{"compound": "In-Ga-Zn oxide (amorphous, 3:1:1 metal atomic ratio)", "system": "In atom (neighbours O at 2.10, 2.16, 2.21, 2.33 and 2.41 Å; H at 1.93 Å; nearest metal Zn at 2.85 Å; 1.93 Å from the defect) at an O vacancy holding one H (charge 0; as H on metal; the missing O was bonded to 2 In and 1 Zn; nearest metals In at 1.9 Å, Zn at 2.0 Å, In at 2.5 Å, Ga at 3.3 Å and In at 3.5 Å)", "method": "LAK on r²SCAN geometries", "remark": "not checked against measurements; a learned potential made the glass; it may ionize in a larger cell; the isotropic part lacks core polarization; this form is never the stable one in HSE06", "isotropic part of the ¹¹⁵In hyperfine tensor [MHz]": 201, "weakest principal hyperfine coupling to the indium-115 nucleus [MHz]": 190, "principal ¹¹⁵In hyperfine coupling constant of intermediate magnitude [MHz]": 191, "¹¹⁵In A-tensor principal value (largest by absolute value) [MHz]": 223}
{"compound": "amorphous In-Ga-Zn oxide (In:Ga:Zn = 1:1:4)", "system": "In atom (neighbours O at 2.10, 2.11, 2.12, 2.15 and 2.23 Å; nearest metal Zn at 2.98 Å; 4.83 Å from the defect) at an O vacancy holding one H (charge 0; as H on metal; the missing O was bonded to 1 Ga and 2 Zn; nearest metals Zn at 1.7 Å, Ga at 1.8 Å, Zn at 2.1 Å, Zn at 3.1 Å and Zn at 3.2 Å)", "method": "DFT-r2SCAN", "remark": "not checked against measurements; a learned potential made the glass; it may ionize in a larger cell; this method's Ga and In couplings were 30 to 70% too small in two measured radicals; the isotropic part lacks core polarization; this form is never the stable one in HSE06", "isotropic part of the ¹¹⁵In hyperfine tensor [MHz]": 156, "weakest principal hyperfine coupling to the indium-115 nucleus [MHz]": 153, "principal ¹¹⁵In hyperfine coupling constant of intermediate magnitude [MHz]": 154, "¹¹⁵In A-tensor principal value (largest by absolute value) [MHz]": 161}
{"compound": "indium gallium oxide (amorphous, 1 In per 2 Ga)", "system": "In atom (neighbours O at 2.14, 2.15, 2.20 and 2.22 Å; H at 2.42 Å; nearest metal Ga at 3.02 Å; 2.26 Å from the defect) with the most spin in its sphere at an O vacancy holding one H (charge 0; as H on metal; the missing O was bonded to 1 In and 3 Ga; nearest metals Ga at 1.4 Å, Ga at 2.2 Å, In at 2.3 Å, Ga at 2.7 Å and Ga at 3.3 Å)", "method": "DFT-r2SCAN", "remark": "not checked against measurements; a learned potential made the glass; it may ionize in a larger cell; this method's Ga and In couplings were 30 to 70% too small in two measured radicals; the isotropic part lacks core polarization; this form is never the stable one in HSE06", "isotropic part of the ¹¹⁵In hyperfine tensor [MHz]": 5629, "weakest principal hyperfine coupling to the indium-115 nucleus [MHz]": 5557, "principal ¹¹⁵In hyperfine coupling constant of intermediate magnitude [MHz]": 5561, "¹¹⁵In A-tensor principal value (largest by absolute value) [MHz]": 5769}
{"compound": "indium gallium oxide (amorphous, 1 In per 5 Ga)", "system": "metal with the most spin at an O vacancy (charge +1)", "method": "HSE06 on r²SCAN geometries", "remark": "not checked against measurements; a learned potential made the glass; this method's Ga and In couplings were 30 to 70% too small in two measured radicals; the isotropic part lacks core polarization; such forms are almost never the stable ones; some sites may ionize in a larger cell", "isotropic ¹¹⁵In hyperfine coupling, mean over 5 sites where that is In [MHz]": 3934, "minimum isotropic ¹¹⁵In hyperfine coupling constant among 5 sites where that atom is In [MHz]": 2086, "highest ¹¹⁵In Fermi contact hyperfine coupling over 5 sites where the metal in question is In [MHz]": 6966, "1σ of the isotropic ¹¹⁵In HFC over 5 sites where that metal is In [MHz]": 1848}
{"compound": "a-InGaZnO4 at a low density of 5.53 g/cm³", "system": "In atom (neighbours O at 2.03, 2.05, 2.22, 2.26, 2.27 and 2.60 Å; nearest metal Zn at 3.13 Å; 4.59 Å from the defect) at an O vacancy holding one H (charge 0; as H on metal; the missing O was bonded to 2 In and 1 Ga; nearest metals In at 1.7 Å, In at 2.1 Å, Ga at 2.9 Å, Zn at 3.0 Å and Ga at 3.1 Å)", "method": "HSE06 on r²SCAN geometries", "remark": "not checked against measurements; a learned potential made the glass; it may ionize in a larger cell; this method's Ga and In couplings were 30 to 70% too small in two measured radicals; the isotropic part lacks core polarization; this form is never the stable one in HSE06", "isotropic part of the ¹¹⁵In hyperfine tensor [MHz]": 69.8, "weakest principal hyperfine coupling to the indium-115 nucleus [MHz]": 69.0, "principal ¹¹⁵In hyperfine coupling constant of intermediate magnitude [MHz]": 69.4, "¹¹⁵In A-tensor principal value (largest by absolute value) [MHz]": 71.0}
{"compound": "indium zinc oxide (amorphous, 1 In per 1 Zn)", "system": "In atom (neighbours O at 2.01, 2.03 and 2.14 Å; nearest metal Zn at 2.88 Å; 2.89 Å from the defect) with the most spin in its sphere at an O vacancy holding one H (charge 0; as H on metal; the missing O was bonded to 1 In and 2 Zn; nearest metals Zn at 1.6 Å, In at 2.1 Å, Zn at 2.3 Å, In at 2.9 Å and Zn at 3.4 Å)", "method": "HSE06 on r²SCAN geometries", "remark": "not checked against measurements; a learned potential made the glass; this method's Ga and In couplings were 30 to 70% too small in two measured radicals; the isotropic part lacks core polarization; this form is never the stable one in HSE06", "isotropic part of the ¹¹⁵In hyperfine tensor [MHz]": 2930, "weakest principal hyperfine coupling to the indium-115 nucleus [MHz]": 2828, "principal ¹¹⁵In hyperfine coupling constant of intermediate magnitude [MHz]": 2829, "¹¹⁵In A-tensor principal value (largest by absolute value) [MHz]": 3133}
{"compound": "In-Ga-Zn oxide (amorphous, 5:1:3 metal atomic ratio)", "system": "In atom (neighbours O at 2.07, 2.10, 2.12, 2.15 and 2.29 Å; nearest metal In at 3.21 Å; 3.31 Å from the defect) at an O vacancy with one H 2.4 Å away (charge 0; as H on metal; the missing O was bonded to 2 In, 1 Ga and 1 Zn; the metals nearest to the vacant site are In at 2.0 Å, In at 2.0 Å, In at 2.6 Å, In at 3.3 Å and Ga at 3.5 Å)", "method": "HSE06 on r²SCAN geometries", "remark": "not checked against measurements; a learned potential made the glass; the structure isn't a minimum in HSE06; it may ionize in a larger cell; this method's Ga and In couplings were 30 to 70% too small in two measured radicals; the isotropic part lacks core polarization; this form is never the stable one in HSE06", "isotropic part of the ¹¹⁵In hyperfine tensor [MHz]": 163, "weakest principal hyperfine coupling to the indium-115 nucleus [MHz]": 161, "principal ¹¹⁵In hyperfine coupling constant of intermediate magnitude [MHz]": 162, "¹¹⁵In A-tensor principal value (largest by absolute value) [MHz]": 167}
{"compound": "In-Ga-Zn oxide (amorphous, 4:2:3 metal atomic ratio)", "system": "In atom (neighbours O at 2.11, 2.12, 2.13, 2.18, 2.19 and 2.36 Å; nearest metal Zn at 3.12 Å; 7.28 Å from the defect) at an O vacancy holding one H (charge 0; as H on metal; the missing O was bonded to 1 In, 1 Ga and 1 Zn; nearest metals Ga at 2.1 Å, Zn at 2.2 Å, In at 2.5 Å, Zn at 3.0 Å and Zn at 3.5 Å)", "method": "LAK on r²SCAN geometries", "remark": "not checked against measurements; a learned potential made the glass; it may ionize in a larger cell; the isotropic part lacks core polarization; this form is never the stable one in HSE06", "isotropic part of the ¹¹⁵In hyperfine tensor [MHz]": 47.0, "weakest principal hyperfine coupling to the indium-115 nucleus [MHz]": 45.7, "principal ¹¹⁵In hyperfine coupling constant of intermediate magnitude [MHz]": 45.7, "¹¹⁵In A-tensor principal value (largest by absolute value) [MHz]": 49.5}
{"compound": "In-Ga-Zn oxide (amorphous, 1:4:1 metal atomic ratio)", "system": "In atom (neighbours O at 2.04, 2.07, 2.08 and 2.08 Å; nearest metal Ga at 3.37 Å; 4.01 Å from the defect) at an O vacancy with one H 2.2 Å away (charge 0; as H on metal; the missing O was bonded to 3 Ga; the metals nearest to the vacant site are Ga at 1.6 Å, Ga at 1.7 Å, Ga at 2.4 Å, Ga at 3.7 Å and Ga at 3.7 Å)", "method": "DFT-r2SCAN", "remark": "not checked against measurements; a learned potential made the glass; this method's Ga and In couplings were 30 to 70% too small in two measured radicals; the isotropic part lacks core polarization; this form is never the stable one in HSE06", "isotropic part of the ¹¹⁵In hyperfine tensor [MHz]": 15.5, "weakest principal hyperfine coupling to the indium-115 nucleus [MHz]": 15.2, "principal ¹¹⁵In hyperfine coupling constant of intermediate magnitude [MHz]": 15.4, "¹¹⁵In A-tensor principal value (largest by absolute value) [MHz]": 15.8}
{"compound": "In-Ga-Zn oxide (amorphous, 1:2:1 metal atomic ratio)", "system": "In atom (neighbours O at 2.05, 2.07, 2.07 and 2.14 Å; nearest metal Zn at 3.00 Å; 3.61 Å from the defect) at an O vacancy holding one H (charge 0; as H on metal; the missing O was bonded to 1 In and 2 Ga; nearest metals Ga at 1.8 Å, Ga at 2.3 Å, Ga at 3.1 Å, In at 3.4 Å and Ga at 3.5 Å)", "method": "DFT-r2SCAN", "remark": "not checked against measurements; a learned potential made the glass; this method's Ga and In couplings were 30 to 70% too small in two measured radicals; the isotropic part lacks core polarization; this form is never the stable one in HSE06", "isotropic part of the ¹¹⁵In hyperfine tensor [MHz]": 37.9, "weakest principal hyperfine coupling to the indium-115 nucleus [MHz]": 37.3, "principal ¹¹⁵In hyperfine coupling constant of intermediate magnitude [MHz]": 37.6, "¹¹⁵In A-tensor principal value (largest by absolute value) [MHz]": 38.9}